Formula  Space group  Case  Theory  Result
Sb4Se4TeS  P2/m  -  SCAN+rVV10  formation energy -0.20 eV per atom
BeZn2Te3 (beryllium zinc telluride)  Imm2  -  r2SCAN+D3(BJ)-ATM  volume 26.1 Å³ per atom
Hf2SnO6 (hafnium tin oxide)  P-31m  -  r²SCAN  highest zone-centre vibration of the computed cell 720.3 cm⁻¹
Mo-Co compound MoCo  Pmma  -  optB88-vdW  density of states within about 0.2 eV of the Fermi level 0.950 states/eV per atom; mean Fermi velocity 3.770 10⁵ m/s
MgHg3TeSe3  Cm  -  PET-OMat-S (machine-learned potential)  formation energy -0.41 eV per atom
Sc-Ti compound ScTi  P-6m2  1/1 superlattice  PBEsol+DMFT  largest lasting moment of a d shell in the paramagnet 0.255 μB; largest instantaneous moment of a d shell 1.695 μB; mass enhancement of the quasiparticles 1.142
HfSSe  P-3m1  -  r2SCAN+rVV10  lowest optical phonon at the zone centre (negative if imaginary) 21.75 cm⁻¹
Pd-Au-In compound PdAu2In  Fm-3m  -  PET-OMAD-S (machine-learned potential)  volume 17.1 Å³ per atom
Cs6Au4BrCl  I4/mmm  -  HSE  calculated band gap 2.02 eV
WRu2In  P4/mmm  -  PET-OMat-S (machine-learned potential)  elastic constant C44 85.54 GPa; Poisson's ratio (Hill average) 0.344; longitudinal speed of sound in a polycrystal 4.510 km/s; transverse speed of sound in a polycrystal 2.197 km/s; elastic Debye temperature 291.0 K
Hf3Zr5S4  Cm  -  r²SCAN  density of states within about 0.4 eV of the Fermi level 0.358 states/eV per atom; highest zone-centre vibration of the computed cell 361.3 cm⁻¹; energy of mixing from Zr2S and Hf2S in the P-3m1 structure 2.853 meV/atom
CsRbTe2 (cesium rubidium telluride)  Pmc21  -  HSE  volume 44.2 Å³ per atom